{"formula": "rhombohedral Ca6MoWO12", "sg": "R-3", "case": "+3% axial strain along [11-20] at fixed cross-section", "xc": "DFT (r2SCAN)", "total energy per atom referenced to zero strain [meV/atom]": 7.207, "uniaxial stress (+ tensile, − compressive) [GPa]": 5.754}
{"formula": "tetragonal ZrNiCuSi2", "sg": "I-4m2", "xc": "DFT (r2SCAN)", "theoretical VBM–CBM gap [eV]": 0.00}
{"formula": "β-Si3N4", "sg": "P63/m", "case": "-2.4% uniaxial strain along [0001]", "xc": "PBEsol+D3(BJ)", "theoretical VBM–CBM gap [eV]": 4.34, "lab value": "unstrained Si3N4 (amorphous): band gap 5.0 eV (approximate value)"}
{"formula": "Ca4As2BrI", "sg": "R-3m", "xc": "r2SCAN+rVV10", "CBM effective mass [m0]": 0.43}
{"formula": "orthorhombic NbIr2Ni", "sg": "Cmcm", "xc": "MACE-MPA-0 (machine-learned potential)", "average volume per atom [Å³/atom]": 14.3}
{"formula": "Ti4Mn3Pd", "sg": "P4/mmm", "xc": "DFT (PBEsol)", "average volume per atom [Å³/atom]": 13.3}
{"formula": "WO3", "sg": "P6322", "xc": "DFT (r2SCAN)", "imaginary refractive index (589 nm)": 0.151, "n(193 nm)": 0.884, "lab value": "WO3 (P21/c): refractive index 2.5 (single crystal, 298 K, mean of principal indices, modified Chaulnes method)"}
{"formula": "Fe2Ni9As", "sg": "P4/mmm", "case": "at 5 GPa", "xc": "PBEsol+DMFT", "maximum dynamically screened moment of a d shell in the paramagnetic state [Bohr magnetons]": 2.504, "highest instantaneous on-site magnetic moment of the d electrons [Bohr magnetons]": 2.732}
{"formula": "hexagonal CePtSi", "sg": "P63/mmc", "case": "at the lattice parameters of CeNiSi", "xc": "SevenNet-0 (machine-learned potential)", "GH [GPa]": 25.41, "VRH-averaged elastic modulus E [GPa]": 72.66, "C11 [GPa]": 256.9, "C12 [GPa]": 230.9, "C13 [GPa]": 134.4, "C33 [GPa]": 162.8}
{"formula": "tetragonal Ta4Rh", "sg": "I4/m", "xc": "BEEF-vdW", "average volume per atom [Å³/atom]": 17.4}
{"formula": "Pb2SnSSe2", "sg": "P-3m1", "xc": "DFT (PBEsol)", "average volume per atom [Å³/atom]": 26.8}
{"formula": "monoclinic BeAs2", "sg": "C2/c", "xc": "revTPSS", "hole eff. mass (directional harmonic avg.) [m0]": 0.176}
{"formula": "hexagonal GaBN2", "sg": "P-6m2", "xc": "r2SCAN+D4", "remark": "doubtful", "hole eff. mass (directional harmonic avg.) [m0]": 0.508}
{"formula": "orthorhombic Ti5Ru6Al", "sg": "Immm", "xc": "MACE-MPA-0 (machine-learned potential)", "lowest ω_opt(Γ) (< 0 if imaginary) [cm^-1]": 146.5}
{"formula": "dolomite-type MgCdC2O6", "xc": "DFT (r2SCAN)", "theoretical VBM–CBM gap [eV]": 4.37}
{"formula": "tetragonal BaAgPO4", "sg": "P-42c", "xc": "DFT (PBEsol)", "ΔHf [eV/atom]": -2.12}
{"formula": "monoclinic TiWAl6", "sg": "C2/m", "xc": "WC", "DOS within ~0.2 eV of EF [states/eV per atom]": 0.237}
{"formula": "tetragonal Ta2CrOs", "sg": "P4/mmm", "xc": "vdW-DF", "theoretical VBM–CBM gap [eV]": 0.00}
{"formula": "orthorhombic Ag2In2GaSn3", "sg": "C222", "xc": "hybrid DFT (HSE06)", "remark": "doubtful: it relaxed to a cell whose proportions differ from the given one's by over 8%", "DOS within ~0.2 eV of EF [states/eV per atom]": 0.343}
{"formula": "orthorhombic TiVGe2", "sg": "Pmm2", "case": "biaxially strained by +1.5% in the (100) plane", "xc": "DFT (r2SCAN)", "average volume per atom [Å³/atom]": 15.3}
{"formula": "tetragonal Y4ZrN5", "sg": "I4/m", "xc": "r2SCAN+SOC", "DOS within ~0.2 eV of EF [states/eV per atom]": 0.143}
{"formula": "Nb3In", "sg": "Pm-3n", "xc": "MS0", "DOS within ~0.2 eV of EF [states/eV per atom]": 1.441}
{"formula": "trigonal CsK2I3", "sg": "P-3m1", "xc": "DFT (r2SCAN)", "ΘD (elastic) [K]": 118.6}
{"formula": "tetragonal Mn2CoPd9", "sg": "I4/mmm", "case": "ordering with I4/mmm symmetry, 67% of pairs unlike", "xc": "EV93", "DOS within ~0.4 eV of EF [states/eV per atom]": 0.908, "spin polarization around the Fermi energy [%]": -26.03, "highest spin magnetic moment among all atomic sites [Bohr magnetons]": 3.922}